Calculated properties

PBEsol+DMFT gives the (11-20) surface of RbMgCrF6 (space group P312) (10.5 Å film) a largest screened d-shell local moment in the paramagnetic phase of 2.930 Bohr magnetons and a maximum short-time (τ = 0) d-shell moment of 3.011 Bohr magnetons.